Task: estimate the r²SCAN result for an Al substitutional on As (Al<sub>As</sub>) in Sc<sub>4</sub>AsTe<sub>3</sub> (space group Cmmm) (on 1 of 4 sublattice sites).
Answer: cell length a 8.274 angstrom, b-axis lattice constant 11.63 angstrom, cell parameter along the c axis 4.072 angstrom, ⟨d<sub>NN</sub>⟩ (dopant site, 6-fold coordination) 2.763 angstrom and change in cell volume per atom 0.695 %

Q: What does r²SCAN give for a Mg substitutional on Cu (Mg<sub>Cu</sub>) in CuInTe<sub>2</sub> (space group Pmn2<sub>1</sub>) (on 1 of 8 sublattice sites)?
A: The cell length a is 4.467 angstrom, the b-axis lattice constant is 8.930 angstrom, the cell parameter along the c axis is 6.264 angstrom, the ⟨d<sub>NN</sub>⟩ (dopant site, 4-fold coordination) is 2.799 angstrom and the change in cell volume per atom is 2.556 %.

Task: estimate the r²SCAN result for Ta<sub>3</sub>Si<sub>5</sub>C<sub>8</sub> (space group P3m1).
Answer: cell length a 3.175 angstrom and cell parameter along the c axis 21.62 angstrom

Q: What does r²SCAN give for NbAl17 (space group R3m)?
A: The cell length a is 8.420 angstrom and the cell parameter along the c axis is 14.05 angstrom.

Task: estimate the r²SCAN result for VCrIrSi (space group F-43m).
Answer: cell length a 5.846 angstrom

Task: estimate the r²SCAN result for La3Ni2N3P2 (space group I4/mmm).
Answer: cell length a 3.804 angstrom, cell parameter along the c axis 21.40 angstrom, D<sub>calc</sub> 6.845 g/cm3, mean distance to the closest neighbouring atom 2.170 angstrom and mean P NN distance 1.709 angstrom

Q: What does GGA-PBEsol give for an Ag substitutional on Ni (Ag<sub>Ni</sub>) (site 4 of 5) in CoPd<sub>2</sub>Ni<sub>5</sub> (space group R3m) (doped with 5% silver)?
A: The cell length a is 2.577 angstrom, the cell parameter along the c axis is 49.36 angstrom, the ⟨d<sub>NN</sub>⟩ (dopant site, 12-fold coordination) is 2.601 angstrom and the change in cell volume per atom is 1.631 %.

Task: estimate the r²SCAN result for La<sub>8</sub>Ge<sub>5</sub>Te (space group I-4).
Answer: cell length a 9.452 angstrom and cell parameter along the c axis 9.373 angstrom

Q: What does r²SCAN give for TlSe-type InGaTe2 (space group I4/mcm)?
A: The cell length a is 8.533 angstrom and the cell parameter along the c axis is 6.784 angstrom.

Task: estimate the r²SCAN result for a Pb substitutional on Mg (Pb<sub>Mg</sub>) in MgRh<sub>2</sub>Pt (space group P4/mmm) (on 1 of 8 sublattice sites).
Answer: cell length a 3.900 angstrom, cell parameter along the c axis 3.880 angstrom, ⟨d<sub>NN</sub>⟩ (dopant site, 12-fold coordination) 2.795 angstrom and change in cell volume per atom 1.627 %

Q: What does r²SCAN+D3(BJ) give for Br substituting for Se (site 5 of 5) in Ta2Pt2Se5Te3 (space group P3m1) (1 in 20)?
A: The cell length a is 3.686 angstrom, the cell parameter along the c axis is 24.60 angstrom, the ⟨d<sub>NN</sub>⟩ (dopant site, 3-fold coordination) is 2.735 angstrom and the change in cell volume per atom is 0.528 %.

Q: What does r²SCAN give for Ba5Au2Ga (space group I4/mcm)?
A: The cell length a is 8.802 angstrom and the cell parameter along the c axis is 16.09 angstrom.

Q: What does r²SCAN give for a W substitutional on Ta (W<sub>Ta</sub>) in gamma′-TaCo<sub>3</sub> (doped with 25% tungsten)?
A: The cell length a is 3.589 angstrom, the ⟨d<sub>NN</sub>⟩ (dopant site, 12-fold coordination) is 2.517 angstrom and the change in cell volume per atom is -0.914 %.

Q: What does r²SCAN give for MgBe<sub>2</sub>Te<sub>3</sub> (space group Cc)?
A: The cell length a is 7.246 angstrom, the b-axis lattice constant is 12.65 angstrom and the cell parameter along the c axis is 7.182 angstrom.

Q: What does r²SCAN give for ZrPdNiSn (space group F-43m)?
A: The cell length a is 6.446 angstrom, the D<sub>calc</sub> is 9.303 g/cm3, the mean distance to the closest neighbouring atom is 2.791 angstrom and the shortest interatomic distance is 2.791 angstrom.

Task: estimate the r²SCAN result for Al7P3As4 (space group R3m).
Answer: cell length a 3.953 angstrom and cell parameter along the c axis 67.80 angstrom

Task: estimate the r²SCAN result for a Si substitutional on Al (Si<sub>Al</sub>) in Sc<sub>6</sub>Al<sub>2</sub>CO (space group Fm-3m) (on 1 of 8 sublattice sites).
Answer: cell length a 8.848 angstrom, ⟨d<sub>NN</sub>⟩ (dopant site, 12-fold coordination) 3.105 angstrom and change in cell volume per atom -0.703 %

Q: What does r²SCAN give for Tl3NbS4 (space group I-43m)?
A: The cell length a is 7.731 angstrom.

Q: What does r²SCAN give for Y<sub>2</sub>ZnAl (space group P4/mmm)?
A: The cell length a is 3.559 angstrom and the cell parameter along the c axis is 7.273 angstrom.

Q: What does r²SCAN give for CaMg<sub>2</sub>Cu<sub>2</sub> (space group I4/mmm)?
A: The cell length a is 4.193 angstrom, the cell parameter along the c axis is 11.62 angstrom, the D<sub>calc</sub> is 3.506 g/cm3, the mean distance to the closest neighbouring atom is 2.671 angstrom and the shortest interatomic distance is 2.368 angstrom.

Task: estimate the r²SCAN result for AgCrTiS<sub>4</sub> (space group P2/m).
Answer: cell length a 5.980 angstrom, b-axis lattice constant 3.487 angstrom and cell parameter along the c axis 12.71 angstrom

Task: estimate the r²SCAN result for a Na-on-Sc substitution in discandium carbide (space group P3̄m1) (1 of 18 replaced).
Answer: cell length a 3.334 angstrom, cell parameter along the c axis 5.698 angstrom, ⟨d<sub>NN</sub>⟩ (dopant site, 3-fold coordination) 2.571 angstrom and change in cell volume per atom 1.310 %

Q: What does r²SCAN give for an Au substitutional on Pb (Au<sub>Pb</sub>) (site 4 of 7) in Pb<sub>7</sub>S<sub>3</sub>SeTe<sub>3</sub> (space group Cm) (on 1 of 21 sublattice sites)?
A: The cell length a is 7.756 angstrom, the b-axis lattice constant is 4.405 angstrom, the cell parameter along the c axis is 24.94 angstrom, the ⟨d<sub>NN</sub>⟩ (dopant site, 6-fold coordination) is 2.854 angstrom and the change in cell volume per atom is -0.216 %.

Task: estimate the r²SCAN+D3(BJ) result for a Bi substitutional on Te (Bi<sub>Te</sub>) in MgTe (space group R-3m) (on 1 of 14 sublattice sites).
Answer: cell length a 4.645 angstrom, cell parameter along the c axis 21.09 angstrom, ⟨d<sub>NN</sub>⟩ (dopant site, 4-fold coordination) 2.892 angstrom and change in cell volume per atom -0.070 %